* monoclinic distrontium divanadate in #12, at 300 kelvin: r2SCAN lattice thermal conductivity κL 2.9 W/(m·K), κL (isotopically pure) 2.9 W/(m·K), κ_lat (grain size 100 nm) 2.4 W/(m·K), phononic thermal diffusivity 1.5 mm²/s, anharmonic phonon line width in % of frequency (heat-capacity-weighted average) 3.7
* orthorhombic CaB2S4 in #60, at 300 kelvin: r2SCAN lattice thermal conductivity κL 1.6 W/(m·K), κL (isotopically pure) 1.7 W/(m·K), κ_lat (grain size 100 nm) 1.6 W/(m·K), phononic thermal diffusivity 1.1 mm²/s, anharmonic phonon line width in % of frequency (heat-capacity-weighted average) 4.6
* monoclinic RbLu(SO4)2 in #13, at 600 kelvin: r2SCAN b-direction phonon thermal conductivity kph 1.2 W/(m·K)
* monoclinic copper(II) metavanadate in #15, at 300 kelvin: r2SCAN lattice thermal conductivity κL 3.1 W/(m·K), κL (isotopically pure) 3.1 W/(m·K), κ_lat (grain size 100 nm) 2.7 W/(m·K), phononic thermal diffusivity 1.3 mm²/s, anharmonic phonon line width in % of frequency (heat-capacity-weighted average) 3.0
* cubic Mg4P6N12Te in #217, at 600 kelvin: r2SCAN lattice thermal conductivity κL 10 W/(m·K), κ_lat (grain size 100 nm) 5.6 W/(m·K), phononic thermal diffusivity 3.9 mm²/s
* orthorhombic NaBaP3O9 in #19, at 600 kelvin: r2SCAN κL along a 0.58 W/(m·K)
* CaH2P4O12 in P21/c, at 300 K: r2SCAN lattice thermal conductivity κL 2.5 W/(m·K), κL (isotopically pure) 2.5 W/(m·K), κ_lat (grain size 100 nm) 2.1 W/(m·K), phononic thermal diffusivity 1.4 mm²/s, anharmonic phonon line width in % of frequency (heat-capacity-weighted average) 2.3
* NaY(SO4)2 in P21/m, at 300 K: r2SCAN κL along a 2.6 W/(m·K)
* monoclinic Ba4Mg(CN2)4F2 in #14, at 300 kelvin: r2SCAN κL along a 1.5 W/(m·K), b-direction phonon thermal conductivity kph 1.6 W/(m·K), κ_lat (c axis) 1.7 W/(m·K)
* trigonal Na2PdC2 in #164, at 300 kelvin: r2SCAN κL along a 2.3 W/(m·K), b-direction phonon thermal conductivity kph 2.3 W/(m·K), κ_lat (c axis) 15 W/(m·K)
* monoclinic Y(SeO4)F in #12, at 300 kelvin: r2SCAN κL along a 3.3 W/(m·K), b-direction phonon thermal conductivity kph 2.6 W/(m·K), κ_lat (c axis) 2.9 W/(m·K)
* monoclinic copper hydrogen selenite in #14, at 300 kelvin: r²SCAN+rVV10 lattice thermal conductivity κL 2.4 W/(m·K), κL (isotopically pure) 2.4 W/(m·K), phononic thermal diffusivity 1.1 mm²/s, anharmonic phonon line width in % of frequency (heat-capacity-weighted average) 2.6
* monoclinic calcium closo-dodecaborate in #15, at 300 kelvin: r2SCAN κL along a 0.49 W/(m·K), b-direction phonon thermal conductivity kph 0.58 W/(m·K), κ_lat (c axis) 0.37 W/(m·K)
* Ba2CaSi4B2O14 in I-42m, at 300 K: r2SCAN κ_lat (c axis) 2.3 W/(m·K)
* quadruple perovskite DyCu3Fe4O12, at 600 kelvin: r²SCAN+U lattice thermal conductivity κL 2.0 W/(m·K), κL (isotopically pure) 2.0 W/(m·K), κ_lat (grain size 100 nm) 1.8 W/(m·K), phononic thermal diffusivity 0.51 mm²/s, anharmonic phonon line width in % of frequency (heat-capacity-weighted average) 6.7
* cubic Zn4B6O13 in #217, at 600 kelvin: r2SCAN lattice thermal conductivity κL 13 W/(m·K), κ_lat (grain size 100 nm) 6.7 W/(m·K), phononic thermal diffusivity 3.4 mm²/s, anharmonic phonon line width in % of frequency (heat-capacity-weighted average) 1.9
* triclinic CrVMoO7 in #2, at 300 kelvin: r²SCAN+U κL along a 4.2 W/(m·K), b-direction phonon thermal conductivity kph 2.6 W/(m·K), κ_lat (c axis) 2.9 W/(m·K)
* A-site-ordered perovskite PrCu3Fe4O12, at 300 kelvin: r²SCAN+U lattice thermal conductivity κL 12 W/(m·K), κ_lat (grain size 100 nm) 6.1 W/(m·K), phononic thermal diffusivity 3.8 mm²/s
* tetragonal GeVO4 in #82, at 300 kelvin: r²SCAN+U lattice thermal conductivity κL 5.6 W/(m·K), κL (isotopically pure) 5.6 W/(m·K), κ_lat (grain size 100 nm) 4.4 W/(m·K), phononic thermal diffusivity 3.3 mm²/s, CV 1.67 MJ/(m³ K), anharmonic phonon line width in % of frequency (heat-capacity-weighted average) 2.6
* BiTiSbO6 in P-31c, at 300 K: r2SCAN lattice thermal conductivity κL 2.1 W/(m·K), κL (isotopically pure) 2.1 W/(m·K), κ_lat (grain size 100 nm) 1.9 W/(m·K), phononic thermal diffusivity 0.84 mm²/s, anharmonic phonon line width in % of frequency (heat-capacity-weighted average) 4.0
* triclinic CuSO4·H2O in #2, at 300 kelvin: r2SCAN κL along a 3.8 W/(m·K)
* Si in Ia-3, at 600 K: r2SCAN (remark: metallic, and in good metals electrons carry most of the heat; the lattice part leaves out scattering by electrons, so may be too high) lattice thermal conductivity κL 16 W/(m·K), κ_lat (grain size 100 nm) 8.6 W/(m·K), phononic thermal diffusivity 7.3 mm²/s, percentage of κ_lat carried by phonon coherences 2
* triclinic Y2Co(SO4)2(TeO3)2 in #2, at 300 kelvin: r²SCAN+U lattice thermal conductivity κL 2.2 W/(m·K), κL (isotopically pure) 2.2 W/(m·K), κ_lat (grain size 100 nm) 1.8 W/(m·K), phononic thermal diffusivity 1.0 mm²/s, anharmonic phonon line width in % of frequency (heat-capacity-weighted average) 2.4
* orthorhombic magnesium hydroxide fluoride in #62, at 300 kelvin: r2SCAN lattice thermal conductivity κL 12 W/(m·K), κL (isotopically pure) 12 W/(m·K), κ_lat (grain size 100 nm) 9.5 W/(m·K), phononic thermal diffusivity 4.0 mm²/s, anharmonic phonon line width in % of frequency (heat-capacity-weighted average) 1.5